r2SCAN gives the 11 O atoms (those within 4 Å of the defect) at an O vacancy (charge 0; the missing O was bonded to 1 In, 1 Ga and 1 Zn; nearest metals Ga at 1.5 Å, Zn at 1.7 Å, In at 2.1 Å, Ga at 2.8 Å and Ga at 3.3 Å) in low-density a-InGaZnO4 model with ρ = 5.53 g·cm⁻³ (remark: not checked against measurements; a learned potential made the glass) a mean initial-state chemical shift in O 1s binding energy with respect to the same sites in the defect-free host of 0.00 eV.